First-principles data

r²SCAN run on Th2RuN3 (Immm) finished: crystallographic density Dx = 11.35 g/cm3, E_coh = 6.86 eV atom⁻¹, density of states at the Fermi level = 0.256 per eV per atom
r²SCAN run on defect chalcopyrite ZnGa2S4 (I-4) finished: crystallographic density Dx = 3.77 g/cm3, signed distance to the hull of all other phases (positive above) = -30 meV/atom, E_coh = 3.60 eV atom⁻¹; vs measured: density 3.8 g/cm³ (defect chalcopyrite, structure uncertain)
r²SCAN+rVV10 run on CsBr2Cl (Pmc21) finished: crystallographic density Dx = 3.74 g/cm3, signed distance to the hull of all other phases (positive above) = 34 meV/atom, E_coh = 2.46 eV atom⁻¹
r²SCAN run on KPdH2 (Cmcm) finished: crystallographic density Dx = 3.41 g/cm3, signed distance to the hull of all other phases (positive above) = 289 meV/atom, E_coh = 2.43 eV atom⁻¹, density of states at the Fermi level = 0.20 per eV per atom
r²SCAN run on LaPd2H2 (P6/mmm) finished: crystallographic density Dx = 8.36 g/cm3, signed distance to the hull of all other phases (positive above) = 61 meV/atom, density of states at the Fermi level = 0.27 per eV per atom
r²SCAN+rVV10 run on CsTlI3 (Cmcm) finished: crystallographic density Dx = 5.50 g/cm3, signed distance to the hull of all other phases (positive above) = 52 meV/atom, E_coh = 2.48 eV atom⁻¹, density of states at the Fermi level = 0.40 per eV per atom
r²SCAN run on AgSb2Se3I (P21/m) finished: crystallographic density Dx = 5.77 g/cm3, signed distance to the hull of all other phases (positive above) = 27 meV/atom, E_coh = 2.67 eV atom⁻¹
r²SCAN run on YCuO2 (P4/nmm) finished: crystallographic density Dx = 6.13 g/cm3, signed distance to the hull of all other phases (positive above) = 444 meV/atom, E_coh = 5.59 eV atom⁻¹
r²SCAN run on ordered Zr0.5Ti0.5Nb3 (R-3m) finished: crystallographic density Dx = 7.84 g/cm3, signed distance to the hull of all other phases (positive above) = 66 meV/atom, E_coh = 6.05 eV atom⁻¹, density of states at the Fermi level = 1.44 per eV per atom
r²SCAN run on Cu3TaTe3Se (R3m) finished: crystallographic density Dx = 6.76 g/cm3, signed distance to the hull of all other phases (positive above) = 2 meV/atom, E_coh = 4.01 eV atom⁻¹
r²SCAN run on Hf4Nb3Pt (Im-3m) finished: crystallographic density Dx = 12.86 g/cm3, E_coh = 6.50 eV atom⁻¹, density of states at the Fermi level = 1.43 per eV per atom
r²SCAN run on Nb4MoSb4 (I4/m) finished: crystallographic density Dx = 8.29 g/cm3, signed distance to the hull of all other phases (positive above) = 11 meV/atom, E_coh = 4.92 eV atom⁻¹, density of states at the Fermi level = 0.43 per eV per atom
r²SCAN+rVV10 run on Rb2ZrS4 (Pbca) finished: crystallographic density Dx = 3.35 g/cm3, signed distance to the hull of all other phases (positive above) = -17 meV/atom, E_coh = 4.38 eV atom⁻¹
r²SCAN+D4 run on YAsPoTe3 (P4mm) finished: crystallographic density Dx = 7.02 g/cm3, signed distance to the hull of all other phases (positive above) = 88 meV/atom, density of states at the Fermi level = 0.24 per eV per atom
r²SCAN run on LiLa2SbO6 (P21/c) finished: crystallographic density Dx = 6.48 g/cm3, signed distance to the hull of all other phases (positive above) = -11 meV/atom, E_coh = 5.77 eV atom⁻¹
r²SCAN run on CaCO3 (P21) finished: crystallographic density Dx = 2.80 g/cm3, signed distance to the hull of all other phases (positive above) = 15 meV/atom, E_coh = 6.06 eV atom⁻¹; vs measured: CaCO3 (R-3c): cohesive energy 2850 kJ/mol (standard enthalpy of atomisation); CaCO3 (calcite, R-3c): density 2.72 g/cm³ (from specific gravity)